Computed values

According to rev-vdW-DF2, Sn4GeS2Se8 in P3m1 has an energy of formation of -0.31 eV/atom.